r²SCAN+rVV10 run on La4ZrP5 (I4) finished: modulus of rigidity (G) = 51.7 GPa, Young modulus = 128 GPa, Poisson ratio (ν) = 0.24, ρ = 5.23 g/cm³, bulk modulus B = 81.6 GPa, universal anisotropy index A^U = 0.70
r²SCAN+rVV10 run on C10H8Cl3N3OS (P-1) finished: modulus of rigidity (G) = 6.0 GPa, Young modulus = 15.7 GPa, Poisson ratio (ν) = 0.30, ρ = 1.82 g/cm³, bulk modulus B = 12.3 GPa, universal anisotropy index A^U = 6.4
r²SCAN+U run on SrBiMnSbO6 (Pc) finished: modulus of rigidity (G) = 54.5 GPa, Young modulus = 141 GPa, Poisson ratio (ν) = 0.29, ρ = 7.08 g/cm³, bulk modulus B = 114 GPa, universal anisotropy index A^U = 0.28
r²SCAN run on ZnAs2 (I4122) finished: modulus of rigidity (G) = 32.7 GPa, Young modulus = 81.5 GPa, Poisson ratio (ν) = 0.25, ρ = 5.55 g/cm³, bulk modulus B = 53.5 GPa, universal anisotropy index A^U = 1.8 [lab value: ZnAs2 (P21/c): bulk modulus = 56 GPa; ZnAs2 (monoclinic, P21/c): density = 4.94 g/cm³]
r²SCAN+rVV10 run on C8H16Au2N8Zn (C2/m) finished: modulus of rigidity (G) = 5.0 GPa, Young modulus = 13.6 GPa, Poisson ratio (ν) = 0.35, ρ = 3.18 g/cm³, bulk modulus B = 12.8 GPa, universal anisotropy index A^U = 9.8
r²SCAN run on YPd4AuAl2 (I4/mmm) finished: modulus of rigidity (G) = 57.2 GPa, Young modulus = 152 GPa, Poisson ratio (ν) = 0.33, ρ = 9.89 g/cm³, bulk modulus B = 145 GPa, universal anisotropy index A^U = 0.14
r²SCAN run on CuGe3P4 (Pmn21) finished: modulus of rigidity (G) = 48.0 GPa, Young modulus = 121 GPa, Poisson ratio (ν) = 0.26, ρ = 4.32 g/cm³, bulk modulus B = 82.2 GPa, universal anisotropy index A^U = 0.19
r²SCAN+rVV10 run on Sr3Sb4S9 (Pna21) finished: modulus of rigidity (G) = 23.3 GPa, Young modulus = 57.6 GPa, Poisson ratio (ν) = 0.24, ρ = 4.30 g/cm³, bulk modulus B = 35.9 GPa, universal anisotropy index A^U = 0.39
r²SCAN run on Ag5GaAl6 (C2/m) finished: modulus of rigidity (G) = 34.3 GPa, Young modulus = 92.0 GPa, Poisson ratio (ν) = 0.34, ρ = 6.46 g/cm³, bulk modulus B = 95.1 GPa, universal anisotropy index A^U = 0.89
r²SCAN+U run on Sr3CuFe2O9 (P-3m1) finished: modulus of rigidity (G) = 86.7 GPa, Young modulus = 219 GPa, Poisson ratio (ν) = 0.26, ρ = 5.71 g/cm³, bulk modulus B = 154 GPa, universal anisotropy index A^U = 0.10
r²SCAN+rVV10 run on InSnSb (P63mc) finished: modulus of rigidity (G) = 22.8 GPa, Young modulus = 57.5 GPa, Poisson ratio (ν) = 0.26, ρ = 6.75 g/cm³, bulk modulus B = 39.9 GPa, universal anisotropy index A^U = 0.41
r²SCAN+rVV10 run on Y6Sb2AsSe3 (C2/m) finished: modulus of rigidity (G) = 47.2 GPa, Young modulus = 117 GPa, Poisson ratio (ν) = 0.24, ρ = 5.84 g/cm³, bulk modulus B = 75.9 GPa, universal anisotropy index A^U = 1.0
r²SCAN+rVV10 run on GeNb3Te6 (Pnma) finished: modulus of rigidity (G) = 24.9 GPa, Young modulus = 61.3 GPa, Poisson ratio (ν) = 0.23, ρ = 6.96 g/cm³, bulk modulus B = 32.2 GPa, universal anisotropy index A^U = 3.3
r²SCAN+U run on AgFeSi2O6 (C2/c) finished: modulus of rigidity (G) = 60.8 GPa, Young modulus = 159 GPa, Poisson ratio (ν) = 0.30, ρ = 4.72 g/cm³, bulk modulus B = 132 GPa, universal anisotropy index A^U = 0.28
r²SCAN run on Ho3Pt2Ga9 (Immm) finished: modulus of rigidity (G) = 60.0 GPa, Young modulus = 150 GPa, Poisson ratio (ν) = 0.25, ρ = 9.95 g/cm³, bulk modulus B = 100 GPa, universal anisotropy index A^U = 0.44
r²SCAN run on PrVGe3 (P63/mmc) finished: modulus of rigidity (G) = 65.3 GPa, Young modulus = 159 GPa, Poisson ratio (ν) = 0.22, ρ = 7.00 g/cm³, bulk modulus B = 91.3 GPa, universal anisotropy index A^U = 0.07
r²SCAN run on TiCuAl (Cmcm) finished: modulus of rigidity (G) = 67.9 GPa, Young modulus = 174 GPa, Poisson ratio (ν) = 0.28, ρ = 5.35 g/cm³, bulk modulus B = 135 GPa, universal anisotropy index A^U = 1.4
r²SCAN run on ScPt2Zn2Ga2 (R-3m) finished: modulus of rigidity (G) = 30.8 GPa, Young modulus = 85.9 GPa, Poisson ratio (ν) = 0.39, ρ = 10.3 g/cm³, bulk modulus B = 134 GPa, universal anisotropy index A^U = 2.8
r²SCAN+rVV10 run on C14H24Cl12MnN8Nb6 (Fm-3m) finished: modulus of rigidity (G) = 10.0 GPa, Young modulus = 27.1 GPa, Poisson ratio (ν) = 0.36, ρ = 2.46 g/cm³, bulk modulus B = 31.3 GPa, universal anisotropy index A^U = 2.4
r²SCAN run on Sr2Pt3O8 (R-3m) finished: modulus of rigidity (G) = 41.1 GPa, Young modulus = 111 GPa, Poisson ratio (ν) = 0.35, ρ = 7.93 g/cm³, bulk modulus B = 123 GPa, universal anisotropy index A^U = 0.91
r²SCAN run on Sr3Ga2SnSi (Imm2) finished: modulus of rigidity (G) = 32.0 GPa, Young modulus = 77.1 GPa, Poisson ratio (ν) = 0.20, ρ = 4.50 g/cm³, bulk modulus B = 43.1 GPa, universal anisotropy index A^U = 0.15
r²SCAN+rVV10 run on AuZrF6 (P-1) finished: modulus of rigidity (G) = 12.0 GPa, Young modulus = 32.2 GPa, Poisson ratio (ν) = 0.34, ρ = 5.64 g/cm³, bulk modulus B = 29.6 GPa, universal anisotropy index A^U = 6.2
r²SCAN+rVV10 run on Ba2InBiO (P21/m) finished: modulus of rigidity (G) = 17.8 GPa, Young modulus = 45.5 GPa, Poisson ratio (ν) = 0.28, ρ = 6.22 g/cm³, bulk modulus B = 33.2 GPa, universal anisotropy index A^U = 1.2
r²SCAN run on Co2GaGe (P4/mmm) finished: modulus of rigidity (G) = 54.5 GPa, Young modulus = 149 GPa, Poisson ratio (ν) = 0.36, ρ = 9.14 g/cm³, bulk modulus B = 182 GPa, universal anisotropy index A^U = 0.12
r²SCAN+U+rVV10 run on CdMnBr4 (R-3m) finished: modulus of rigidity (G) = 10.9 GPa, Young modulus = 28.0 GPa, Poisson ratio (ν) = 0.28, ρ = 4.84 g/cm³, bulk modulus B = 19.5 GPa, universal anisotropy index A^U = 2.1
r²SCAN run on Y5Hf3N8 (R-3m) finished: modulus of rigidity (G) = 154 GPa, Young modulus = 371 GPa, Poisson ratio (ν) = 0.21, ρ = 8.54 g/cm³, bulk modulus B = 209 GPa, universal anisotropy index A^U = 0.02
r²SCAN run on Pd3Cu7 (C2/m) finished: modulus of rigidity (G) = 53.6 GPa, Young modulus = 145 GPa, Poisson ratio (ν) = 0.36, ρ = 10.1 g/cm³, bulk modulus B = 170 GPa, universal anisotropy index A^U = 1.8
r²SCAN run on Ba4YSn3O12 (Im-3m) finished: modulus of rigidity (G) = 81.8 GPa, Young modulus = 206 GPa, Poisson ratio (ν) = 0.26, ρ = 6.62 g/cm³, bulk modulus B = 144 GPa, universal anisotropy index A^U = 0.08
r²SCAN+rVV10 run on BaAg5Se4 (Immm) finished: modulus of rigidity (G) = 14.1 GPa, Young modulus = 38.8 GPa, Poisson ratio (ν) = 0.38, ρ = 6.80 g/cm³, bulk modulus B = 51.5 GPa, universal anisotropy index A^U = 0.96
r²SCAN run on Zintl phase sodium thallide finished: modulus of rigidity (G) = 8.3 GPa, Young modulus = 22.4 GPa, Poisson ratio (ν) = 0.34, ρ = 7.19 g/cm³, bulk modulus B = 23.8 GPa, universal anisotropy index A^U = 7.9
r²SCAN run on Ba6IrAg (P-31c) finished: modulus of rigidity (G) = 6.0 GPa, Young modulus = 15.4 GPa, Poisson ratio (ν) = 0.28, ρ = 4.50 g/cm³, bulk modulus B = 11.7 GPa, universal anisotropy index A^U = 1.2
r²SCAN run on Ta4Ru5Rh (C2/m) finished: modulus of rigidity (G) = 118 GPa, Young modulus = 309 GPa, Poisson ratio (ν) = 0.31, ρ = 14.4 g/cm³, bulk modulus B = 276 GPa, universal anisotropy index A^U = 0.20